Calculated properties

Calculations on LaAgNi in No. 187 with LDA yield a density of states within about 0.2 eV of the Fermi energy of 0.694 states/eV per atom and an average Fermi velocity of 3.548 10⁵ m/s. Calculations on D022 VNi$_3$ in No. 139 (under 8 GPa) with revTPSS yield a density of states within about 0.2 eV of the Fermi energy of 0.653 states/eV per atom and an average Fermi velocity of 2.774 10⁵ m/s. Calculations on Ag$_3$Pt in No. 221 with LAK (remark: doubtful) yield a density of states within about 0.2 eV of the Fermi energy of 0.249 states/eV per atom. Calculations on Sr2Fe2O5 in P4/mmm with PBE yield a density of states within about 0.2 eV of the Fermi energy of 0.315 states/eV per atom, a spin polarization near E$_F$ of -74.74 % and a highest spin moment of any atom of 3.107 μ_B. Measurements on Sr2Fe2O5 (Pnma) find an ordered moment of 4.5 μB (for Fe, 77 K).